Simulation summary

With PET-OMat-S (machine-learned potential), we obtain for cesium diuranate [C2/m, no. 12] (+2.25% (001) biaxial strain) an energy relative to the unstrained cell of 10.66 meV/atom and a mean in-plane stress, positive in tension of 3.525 GPa.
With DFT-r2SCAN, we obtain for Cu2CdO4 [I41/a, no. 88] (+3% (001) biaxial strain) an energy relative to the unstrained cell of 10.90 meV/atom and a mean in-plane stress, positive in tension of 5.216 GPa.
With PET-OMat-S (machine-learned potential), we obtain for Hf3Zr2CrN6 [P2/m] (-1% uniaxial strain along [100]) an energy relative to the unstrained cell of 1.017 meV/atom and a uniaxial stress, positive in tension of -2.844 GPa.
With MACE-MPA-0 (machine-learned potential), we obtain for LuCoGa5 [P4/mmm] (+1.6% uniaxial strain along [110], other dimensions held) an energy relative to the unstrained cell of 1.956 meV/atom and a uniaxial stress, positive in tension of 2.276 GPa.
Calculations on Zr2TiPtS8 [P2/m, no. 10] (under uniaxial strain of +3.6% in the [010] direction, other dimensions fixed) with r2SCAN+D3(BJ) yield an energy relative to the unstrained cell of 12.32 meV/atom and a uniaxial stress, positive in tension of 5.261 GPa.
With DFT-PBEsol, we obtain for CdHgS2 [R3m, no. 160] ((10-10)-plane biaxial strain: +1.5%, cell clamped out of plane) an energy relative to the unstrained cell of 4.609 meV/atom and a mean in-plane stress, positive in tension of 1.906 GPa.
Calculations on PbHg3SSe3 [P3m1] (-4.5% biaxial strain in the (0001) plane) with vdW-DF3-opt2 yield an energy relative to the unstrained cell of 25.50 meV/atom and a mean in-plane stress, positive in tension of -2.968 GPa.
With MACE-MPA-0 (machine-learned potential), we obtain for Fe2Pt7 [P-31m] (+1% uniaxial strain along [0001]) an energy relative to the unstrained cell of 1.252 meV/atom and a uniaxial stress, positive in tension of 2.659 GPa.
With DFT-r2SCAN, we obtain for W4Mo3 [I4/mmm, no. 139] (ε_[110] = +1%, uniaxial) an energy relative to the unstrained cell of 1.731 meV/atom and a uniaxial stress, positive in tension of 3.678 GPa.
With DFT-PBEsol, we obtain for Cs2NaZnF6 [Fm-3m, no. 225] ((111)-plane biaxial strain: +1%, cell clamped out of plane) an energy relative to the unstrained cell of 0.936 meV/atom and a mean in-plane stress, positive in tension of 0.882 GPa.
Calculations on beta-cristobalite silica [I-42d, no. 122] (+2.4% (100) biaxial strain) with non-SCC DFTB (tight binding) yield an energy relative to the unstrained cell of 5.999 meV/atom and a mean in-plane stress, positive in tension of 2.782 GPa.
Calculations on K2ZrTiO6 [Cm] (-0.8% uniaxial strain along [100]) with PET-OMAD-S (machine-learned potential) yield an energy relative to the unstrained cell of 0.259 meV/atom and a uniaxial stress, positive in tension of -0.781 GPa.
With PET-MAD-S 1.6 (machine-learned potential), we obtain for rhombohedral BiAlO3 [R3c] (-2.4% uniaxial strain along [11-20]) an energy relative to the unstrained cell of 4.906 meV/atom and a uniaxial stress, positive in tension of -5.624 GPa.
With DFT-PBEsol, we obtain for Pd7In [I4/mmm, no. 139] (ε_[001] = -3%, uniaxial) (remark: doubtful) an energy relative to the unstrained cell of 3.609 meV/atom.
With rigid-ion Morse (force field), we obtain for ScZn3AlO6 [R3m] (-2.25% biaxial strain in the (11-20) plane, other dimensions held) an energy relative to the unstrained cell of 14.81 meV/atom and a mean in-plane stress, positive in tension of -10.10 GPa.
With MACE-MPA-0 (machine-learned potential), we obtain for In6S7 [P21/m] (+0.75% biaxial strain in the (001) plane) an energy relative to the unstrained cell of 0.608 meV/atom and a mean in-plane stress, positive in tension of 0.527 GPa.
Calculations on Na4TeO5 [I4] (+0.5% biaxial strain in the (110) plane) with DFT-r2SCAN yield an energy relative to the unstrained cell of 0.225 meV/atom and a mean in-plane stress, positive in tension of 0.554 GPa.
Calculations on scheelite-type NaO4I [I41/a, no. 88] (+0.5% (001) biaxial strain) with DFT (LDA) yield an energy relative to the unstrained cell of 0.196 meV/atom and a mean in-plane stress, positive in tension of 0.464 GPa.
Calculations on CdMnSe2 [Cm] (+0.8% biaxial strain in the (001) plane) with PET-OMat-S (machine-learned potential) yield an energy relative to the unstrained cell of 0.815 meV/atom and a mean in-plane stress, positive in tension of 0.588 GPa.
With MACE-MPA-0 (machine-learned potential), we obtain for Sc2FeGa4Sn2 [I4/mmm, no. 139] (+1.5% (001) biaxial strain) an energy relative to the unstrained cell of 3.265 meV/atom and a mean in-plane stress, positive in tension of 1.727 GPa.
Calculations on YHf2Al4 [I4/mmm] (+1.6% biaxial strain in the (001) plane, other dimensions held) with BEEF-vdW yield an energy relative to the unstrained cell of 7.400 meV/atom and a mean in-plane stress, positive in tension of 3.588 GPa.
With MACE-MPA-0 (machine-learned potential), we obtain for Mg2RuH6 [Fm-3m, no. 225] (ε_[111] = +2%, uniaxial) an energy relative to the unstrained cell of 1.431 meV/atom and a uniaxial stress, positive in tension of 2.765 GPa.
Calculations on Ba2Pt4GeSb3 [P-4m2, no. 115] (+1.6% (110) biaxial strain) with DFT-PBEsol yield an energy relative to the unstrained cell of 4.239 meV/atom and a mean in-plane stress, positive in tension of 1.838 GPa.
With MACE-MPA-0 (machine-learned potential), we obtain for Sr2Mo2CP2 [C2/m, no. 12] (-1% (100) biaxial strain) an energy relative to the unstrained cell of 1.629 meV/atom and a mean in-plane stress, positive in tension of -1.331 GPa.